Simulation summary

Crystal, Symmetry, Functional, Remark, Result, measured
Pb2CuH6, I4/mmm, PET-OMAD-S (machine-learned potential), doubtful: it relaxed to a cell whose proportions differ from the given one's by over 8%, shear modulus (Hill average) 27.61 GPa; Young's modulus (Hill average) 72.50 GPa; elastic constant C11 110.6 GPa; elastic constant C12 23.54 GPa; elastic constant C13 56.22 GPa; elastic constant C33 89.46 GPa, -
wurtzite InAs, -, DFT (LDA), -, shear modulus (Hill average) 27.36 GPa; Young's modulus (Hill average) 71.25 GPa; elastic constant C11 99.52 GPa; elastic constant C12 45.41 GPa; elastic constant C13 33.40 GPa; elastic constant C33 116.6 GPa, "InAs (F-43m): shear modulus = 28 GPa, Young's modulus = 76 GPa (polycrystal)"
Al6NiCo2Ru3, #65, PET-OMat-S (machine-learned potential), -, shear modulus (Hill average) 98.53 GPa; Young's modulus (Hill average) 249.3 GPa; Poisson's ratio (Hill average) 0.265; longitudinal speed of sound in a polycrystal 6.651 km/s; transverse speed of sound in a polycrystal 3.760 km/s; elastic Debye temperature 533.1 K, -
B2 FeCo, Pm-3m, EAM (force field), -, shear modulus (Hill average) 68.39 GPa; Young's modulus (Hill average) 183.0 GPa; elastic constant C11 221.9 GPa; elastic constant C12 171.0 GPa; elastic constant C44 129.1 GPa; Poisson's ratio (Hill average) 0.338, -
ZnCdS2, #156, DFT (LDA), -, shear modulus (Hill average) 24.75 GPa; Young's modulus (Hill average) 66.60 GPa; elastic constant C11 101.4 GPa; elastic constant C12 55.00 GPa; elastic constant C13 50.19 GPa, -
Zn2Cd2S3Te, #156, PBE+D3, doubtful, shear modulus (Hill average) 12.97 GPa; Young's modulus (Hill average) 36.19 GPa; elastic constant C11 74.31 GPa; elastic constant C12 49.76 GPa; elastic constant C13 38.85 GPa; elastic constant C33 116.4 GPa, -
Zn2CdMg3S6, #156, MACE-MPA-0+D3(BJ) (machine-learned potential), -, shear modulus (Hill average) 19.27 GPa; Young's modulus (Hill average) 52.59 GPa; elastic constant C11 98.76 GPa; elastic constant C12 50.83 GPa; elastic constant C13 43.71 GPa; elastic constant C33 108.2 GPa, -
SnSi7C8, #156, PET-OMAD-S (machine-learned potential), -, shear modulus (Hill average) 152.9 GPa; Young's modulus (Hill average) 365.2 GPa; elastic constant C11 423.8 GPa; elastic constant C12 107.8 GPa; elastic constant C13 59.47 GPa; elastic constant C33 493.3 GPa, -
NiCoRuSi6, #107, PET-OMat-S (machine-learned potential), -, shear modulus (Hill average) 45.41 GPa; Young's modulus (Hill average) 123.7 GPa; elastic constant C11 195.9 GPa; elastic constant C12 105.4 GPa; elastic constant C13 138.0 GPa; elastic constant C33 198.8 GPa, -
Ba2ZrRuO6, Fm-3m, MACE-MPA-0 (machine-learned potential), -, shear modulus (Hill average) 81.26 GPa; Young's modulus (Hill average) 208.8 GPa; Poisson's ratio (Hill average) 0.285; longitudinal speed of sound in a polycrystal 6.429 km/s; transverse speed of sound in a polycrystal 3.525 km/s; elastic Debye temperature 482.1 K, -
RuGeO4, #65, SevenNet-l3i5 (machine-learned potential), -, shear modulus (Hill average) 85.30 GPa; Young's modulus (Hill average) 227.1 GPa, -
Pt3IrSi4, #6, PET-OMat-S (machine-learned potential), -, shear modulus (Hill average) 78.66 GPa; Young's modulus (Hill average) 207.0 GPa; Poisson's ratio (Hill average) 0.316; longitudinal speed of sound in a polycrystal 4.883 km/s; transverse speed of sound in a polycrystal 2.533 km/s; elastic Debye temperature 341.8 K, -
Al2Ga2N3Sb, #6, PET-OMAD-S (machine-learned potential), -, shear modulus (Hill average) 34.07 GPa; Young's modulus (Hill average) 88.59 GPa; Poisson's ratio (Hill average) 0.300; longitudinal speed of sound in a polycrystal 4.970 km/s; transverse speed of sound in a polycrystal 2.656 km/s; elastic Debye temperature 355.4 K, -
BN, #187, rVV10, -, shear modulus (Hill average) 92.24 GPa; Young's modulus (Hill average) 226.5 GPa; elastic constant C11 858.6 GPa; elastic constant C12 200.4 GPa; elastic constant C13 -1.15 GPa, "BN (cubic, F-43m): shear modulus = 409 GPa; BN (h-BN, P63/mmc): Young's modulus = 84 GPa (ceramic, 298 K)"
CsB3C5, #38, SevenNet-l3i5 (machine-learned potential), -, shear modulus (Hill average) 35.24 GPa; Young's modulus (Hill average) 93.45 GPa, -
PtPd2NiSi4, Pm, PET-OMat-S (machine-learned potential), -, shear modulus (Hill average) 58.62 GPa; Young's modulus (Hill average) 156.2 GPa; Poisson's ratio (Hill average) 0.332; longitudinal speed of sound in a polycrystal 5.292 km/s; transverse speed of sound in a polycrystal 2.653 km/s; elastic Debye temperature 363.9 K, -
CuRu, #12, MACE-MPA-0 (machine-learned potential), -, shear modulus (Hill average) 72.94 GPa; Young's modulus (Hill average) 194.5 GPa; Poisson's ratio (Hill average) 0.333; longitudinal speed of sound in a polycrystal 5.268 km/s; transverse speed of sound in a polycrystal 2.634 km/s; elastic Debye temperature 374.1 K, -
FeCo2Ni, P4/mmm, PET-OMat-S (machine-learned potential), -, shear modulus (Hill average) 82.55 GPa; Young's modulus (Hill average) 213.8 GPa; elastic constant C11 235.9 GPa; elastic constant C12 151.3 GPa; elastic constant C13 143.8 GPa; elastic constant C33 215.8 GPa, -
CrMoW2N4, #8, PET-OMat-S (machine-learned potential), -, shear modulus (Hill average) 210.2 GPa; Young's modulus (Hill average) 523.2 GPa; Poisson's ratio (Hill average) 0.244; longitudinal speed of sound in a polycrystal 7.129 km/s; transverse speed of sound in a polycrystal 4.146 km/s; elastic Debye temperature 642.1 K, -
Al2NP, #160, PBE+D3(BJ), -, shear modulus (Hill average) 53.26 GPa; Young's modulus (Hill average) 138.8 GPa; elastic constant C11 187.4 GPa; elastic constant C12 81.69 GPa; elastic constant C13 60.79 GPa; elastic constant C33 287.9 GPa, -
Ge3Si3N8, #146, DFT-PBEsol, -, shear modulus (Hill average) 121.1 GPa; Young's modulus (Hill average) 308.9 GPa; elastic constant C11 423.6 GPa; elastic constant C12 144.9 GPa; elastic constant C13 114.4 GPa, -
AlGaAs2, #156, DFT-PBE, -, shear modulus (Hill average) 38.91 GPa; Young's modulus (Hill average) 96.92 GPa; energy relative to the Pmc21 structure -2.27 meV/atom, -
CeBrCl2, Pm, PET-OMat-S (machine-learned potential), -, shear modulus (Hill average) 14.54 GPa; Young's modulus (Hill average) 37.18 GPa; Poisson's ratio (Hill average) 0.279; longitudinal speed of sound in a polycrystal 3.335 km/s; transverse speed of sound in a polycrystal 1.847 km/s; elastic Debye temperature 200.9 K, -
W4HfC5, #166, PET-OMat-S (machine-learned potential), -, shear modulus (Hill average) 145.6 GPa; Young's modulus (Hill average) 378.2 GPa; elastic constant C11 464.6 GPa; elastic constant C12 214.6 GPa; elastic constant C13 243.0 GPa; elastic constant C33 485.5 GPa, -
ZnSnN2, F-43m, PET-OMat-S+D3(BJ) (machine-learned potential), -, shear modulus (Hill average) 61.71 GPa; Young's modulus (Hill average) 160.0 GPa; highest zone-centre vibration of the computed cell 617.2 cm⁻¹; energy relative to the R3m order 7.082 meV/atom, -
Ta2CGe, R-3m, PET-MAD-S 1.6 (machine-learned potential), -, shear modulus (Hill average) 65.63 GPa; Young's modulus (Hill average) 173.8 GPa; elastic constant C11 277.2 GPa; elastic constant C12 126.2 GPa; elastic constant C13 107.3 GPa; elastic constant C33 252.5 GPa, -
VHfSe4, #7, MACE-MPA-0 (machine-learned potential), -, shear modulus (Hill average) 22.09 GPa; Young's modulus (Hill average) 56.60 GPa; Poisson's ratio (Hill average) 0.281; longitudinal speed of sound in a polycrystal 3.207 km/s; transverse speed of sound in a polycrystal 1.770 km/s; elastic Debye temperature 211.5 K, -
PbCoNa2O4, #12, PET-OMat-S (machine-learned potential), -, shear modulus (Hill average) 51.25 GPa; Young's modulus (Hill average) 128.7 GPa; Poisson's ratio (Hill average) 0.256; longitudinal speed of sound in a polycrystal 5.003 km/s; transverse speed of sound in a polycrystal 2.867 km/s; elastic Debye temperature 408.4 K, -
AlInSc2N4, #65, SevenNet-l3i5 (machine-learned potential), -, shear modulus (Hill average) 117.4 GPa; Young's modulus (Hill average) 294.3 GPa; Poisson's ratio (Hill average) 0.254; longitudinal speed of sound in a polycrystal 8.146 km/s; transverse speed of sound in a polycrystal 4.681 km/s; elastic Debye temperature 692.9 K, -
ZnCuO2, #123, MACE-MPA-0 (machine-learned potential), -, shear modulus (Hill average) 38.70 GPa; Young's modulus (Hill average) 108.4 GPa; elastic constant C11 261.3 GPa; elastic constant C12 118.6 GPa; elastic constant C13 169.3 GPa; elastic constant C33 192.2 GPa, -
Zr2NbO6, #164, MACE-MPA-0 (machine-learned potential), -, shear modulus (Hill average) 86.60 GPa; Young's modulus (Hill average) 232.8 GPa; elastic constant C11 362.4 GPa; elastic constant C12 161.5 GPa; elastic constant C13 219.9 GPa; elastic constant C33 310.4 GPa, -
MoTiN2, #166, MACE-MPA-0 (machine-learned potential), -, shear modulus (Hill average) 114.0 GPa; Young's modulus (Hill average) 301.0 GPa; elastic constant C11 445.1 GPa; elastic constant C12 195.3 GPa; elastic constant C13 206.8 GPa; elastic constant C33 398.3 GPa, -